1. w-aluminium nitride, complex of S replacing N and a vacancy on the N sublattice, q = -1, S = 1/2, approximately C1 symmetry: PBEsol on HSE06 geometries sum of Al atomic spin populations 0.70 electrons, sum of N atomic spin populations 0.28 electrons, sum of S atomic spin populations 0.01 electrons
2. α-aluminium oxide, complex of C replacing O and Y replacing Al, q = +1, S = 1/2, approximately C1 symmetry: PBEsol on HSE06 geometries (remark: a lower, rearranged state exists) sum of Al atomic spin populations 0.07 electrons, sum of C atomic spin populations 0.65 electrons, sum of O atomic spin populations 0.24 electrons, sum of Y atomic spin populations 0.04 electrons